{"formula": "BaLa3Y2ScHfO12", "sg": "P2_1", "case": "(114) surface plane", "xc": "r²SCAN", "surface energy γ [J/m2]": 1.22}
{"formula": "Fe7Si", "sg": "Pm-3", "case": "(312) surface plane", "xc": "r²SCAN", "surface energy γ [J/m2]": 2.15}
{"formula": "CdIn2GeAs4", "sg": "I-42m", "case": "(110) surface plane", "xc": "r²SCAN+rVV10", "surface energy γ [J/m2]": 0.70}
{"formula": "FeNiSbAs", "sg": "Pmn2_1", "case": "(110) surface plane", "xc": "r²SCAN", "surface energy γ [J/m2]": 0.86}
{"formula": "V12Cu3Ga4AlN4", "sg": "P1", "case": "(10-1) surface plane", "xc": "r²SCAN", "surface energy γ [J/m2]": 2.51}
{"formula": "Fr4SnTe4", "sg": "P-421c", "case": "(110) surface", "xc": "r²SCAN+rVV10", "remark": "perhaps lowered by a distortion", "surface energy γ [J/m2]": 0.20}
{"formula": "L12 NbRh3", "case": "(111) surface plane", "xc": "r²SCAN", "surface energy γ [J/m2]": 2.53}
{"formula": "Zr4IrSi4", "sg": "C2/m", "case": "(11-2) surface plane", "xc": "r²SCAN", "surface energy γ [J/m2]": 2.02}
{"formula": "Mn3Al", "sg": "P6_3/mmc", "case": "(10-12) surface plane", "xc": "r²SCAN", "surface energy γ [J/m2]": 1.85}
{"formula": "AcFeNiGe2", "sg": "I-4m2", "case": "(105) surface plane", "xc": "r²SCAN", "surface energy γ [J/m2]": 1.12}
{"formula": "MnGe", "sg": "P2_13", "case": "(210) surface plane", "xc": "GGA-PBEsol", "surface energy γ [J/m2]": 1.80}
{"formula": "Re3Al", "sg": "Pm-3n", "case": "(211) surface plane", "xc": "GGA-PBEsol", "surface energy γ [J/m2]": 2.44}
{"formula": "Sc4MnRuIn2", "sg": "P4/mmm", "case": "(001) surface plane", "xc": "r²SCAN", "surface energy γ [J/m2]": 1.30}
{"formula": "Na4CdO3", "sg": "I-4m2", "case": "(100) surface plane", "xc": "r²SCAN+rVV10", "surface energy γ [J/m2]": 0.61}
{"formula": "Zn2SbAs", "sg": "P212121", "case": "(010) surface", "xc": "r²SCAN+rVV10", "surface energy γ [J/m2]": 0.60}
{"formula": "FrRbKAs", "sg": "F-43m", "case": "(311) surface plane", "xc": "r²SCAN", "remark": "may be polar", "surface energy γ [J/m2]": 0.24}
{"formula": "MgAl2Se4", "sg": "Pm", "case": "(111) surface plane", "xc": "r²SCAN", "surface energy γ [J/m2]": 0.35}
{"formula": "Y3FeNi", "sg": "C2/m", "case": "(001) surface plane, nonmagnetic calculation", "xc": "LDA", "surface energy γ [J/m2]": 0.81}
{"formula": "gamma-Ca2SiO4", "case": "(010) surface plane", "xc": "r²SCAN", "surface energy γ [J/m2]": 1.20}
{"formula": "Hf3PtC2", "sg": "P63/mmc", "case": "(20-21) surface", "xc": "r²SCAN", "surface energy γ [J/m2]": 2.07}
{"formula": "FeCo2B", "sg": "Pnma", "case": "(122) surface plane", "xc": "r²SCAN", "surface energy γ [J/m2]": 2.75}
{"formula": "MgZn3Se4", "sg": "P-43m", "case": "(211) surface", "xc": "r²SCAN", "surface energy γ [J/m2]": 0.65}
{"formula": "Tl4Sb4TeS7", "sg": "R3m", "case": "(01-15) surface", "xc": "r²SCAN+rVV10", "surface energy γ [J/m2]": 0.29}
{"formula": "Nb2V4O9", "sg": "Cc", "case": "(13-4) surface plane", "xc": "r²SCAN", "surface energy γ [J/m2]": 1.42}
{"formula": "La4SbO4I", "sg": "C2/m", "case": "(001) surface plane", "xc": "r²SCAN", "surface energy γ [J/m2]": 0.61}
{"formula": "PBr5", "sg": "P4/nmm", "case": "(100) surface plane", "xc": "r²SCAN+rVV10", "remark": "perhaps lowered by a distortion", "surface energy γ [J/m2]": 0.14}
{"formula": "ZrTaCo2", "sg": "P2_1/m", "case": "(210) surface plane, nonmagnetic calculation", "xc": "GGA-PBEsol", "surface energy γ [J/m2]": 2.25}
{"formula": "Cr3TeSe2", "sg": "R-3m", "case": "(01-18) surface plane", "xc": "r²SCAN+rVV10", "surface energy γ [J/m2]": 0.68}
{"formula": "Nb2RuRh4Pt", "sg": "I4/mmm", "case": "(100) surface", "xc": "r²SCAN", "surface energy γ [J/m2]": 2.74}
{"formula": "Mn2CrO6", "sg": "P4_2/mnm", "case": "(110) surface plane", "xc": "r²SCAN", "surface energy γ [J/m2]": 1.08}
{"formula": "Mn3Ni4Ge", "sg": "P4/mmm", "case": "(110) surface plane", "xc": "r²SCAN", "surface energy γ [J/m2]": 1.87}
{"formula": "La4Mn3CuSi4B12", "sg": "C222", "case": "(041) surface plane", "xc": "r²SCAN", "surface energy γ [J/m2]": 1.57}